Computed values

compound  case  functional  remark  result
bare Si(001)-2×1 surface  reaction AsH3(g) → AsH2* + H* (dissociative adsorption; AsH2 goes to the As atom and H to the Si atom) at the two atoms of one dimer (bare Si and bare As), 2.36 nm² supercell  r²SCAN+rVV10  -  change in zero-point energy from the separated reactants to the product 0.06 eV
MoS₂ in monolayer form  etch step O3(g) → O (on 1 S) + O2 (near the surface, with no covalent bond to it) (O3 breaking its O-O bond), 1.40 nm² supercell  r²SCAN+rVV10  its electronic state is in doubt  ΔE_ZPE for the reaction, from isolated reactants to product 0.04 eV
surface site with coordination number 5 on α-AlF₃(011̄2)  ligand transfer F* + Ga(NMe2)3 → NMe2* + GaF(NMe2)2, which hands NMe2 to a top Al atom (originally bonded to 5 F), 1.92 nm² supercell  r²SCAN+rVV10  other bonds change too  ΔZPE of reaction (separated reactants → separated products) -0.05 eV
a-Si₃N₄ surface at coverages of 4.3 nm⁻² for NH₂ and 4.3 nm⁻² for NH  etch step (*N)2SiF2 + HF(g) + H2O(g) → (*N)SiF3 + *NH + H2O(g) (HF breaking the Si-N back bond, with H2O as the proton's relay; once the site has reacted with 1 HF), Si center, neighbors before reaction F (1.59 Å), F (1.60 Å), N (1.71 Å) and N (1.73 Å), scission of the 1.71 Å bond, 1.16 nm² cell  r²SCAN+rVV10  its edge-sharing tetrahedra may be unusually reactive; one patch of a glass that a learned potential made; one site of one small amorphous model; the surface is metastable, as it has a lower form  ΔZPE of reaction (isolated reactants to isolated products) 0.12 eV